First-principles data

| Formula | Case | Method | Remark | K_VRH [GPa] | Hill-averaged shear modulus [GPa] |
|---|---|---|---|---|---|
| ZrO2 in the polar orthorhombic Pca2_1 structure with S substituted on 1.56% of the anion sites | Zr32O63S periodic cell, no epitaxial constraint, relaxed lattice | hybrid DFT (HSE06) | not checked against measurements | 201 | 105 |
| Ho-doped polar orthorhombic HfO2 (Pca2₁) with Ho on 18.8% of cation sites and charge-compensating vacancies on 4.69% of O sites | fully relaxed, single Hf26Ho6O61 SQS | r²SCAN+rVV10 | not checked against measurements; the polar phase is strongly distorted | 215 | 93 |
| polar orthorhombic (Pca21) HfO2 with Ba on 3.12% of the cation sites and W on 3.12% of the cation sites | stress-free, one quasi-random Hf30BaWO64 cell | DFT (PBEsol) | not checked against measurements | 197 | 102 |
| Eu-doped polar orthorhombic Hf0.5Zr0.5O2 (Pca2₁) with Eu on 12.5% of cation sites and charge-compensating vacancies on 3.12% of O sites | fully relaxed, single Hf14Zr14Eu4O62 SQS | DFT (r2SCAN) | not checked against measurements | 197 | 87 |
| polar Pca2₁ phase of ZrO2 with 12.5 cat.% La and 6.25 cat.% W | fully relaxed, single Zr26La4W2O64 SQS | DFT (LDA) | not checked against measurements | 193 | 78 |
| polar Pca2₁ phase of ZrO2 with 6.25 cat.% Sr and 12.5 cat.% Ta | fully relaxed, single Zr26Ta4Sr2O64 SQS | hybrid DFT (HSE06) | not checked against measurements | 168 | 89 |
| nitrogen- and chlorine-codoped monoclinic ZrO2, space group P21/c, with N on 1.56% and Cl on 1.56% of anion sites | Zr32O62NCl periodic cell, no epitaxial constraint, relaxed lattice | r²SCAN+rVV10 | not checked against measurements | 170 | 95 |
| polar Pca2₁ phase of ZrO2 doped with C on 3.12% of anion sites and compensated by vacancies on 3.12% of O sites | Zr32C2O60 periodic cell, no epitaxial constraint, relaxed lattice | DFT (PBEsol) | not checked against measurements | 209 | 92 |
| polar Pca2₁ phase of HfO2 with 3.12 cat.% La and 3.12 cat.% V | fully relaxed, single Hf30LaVO64 SQS | DFT (LDA) | not checked against measurements | 175 | 104 |